Calculated properties

TiAgIrAl in F-43m by LDA (remark: without LO-TO splitting) → highest-frequency Γ mode without LO–TO splitting 282 1/cm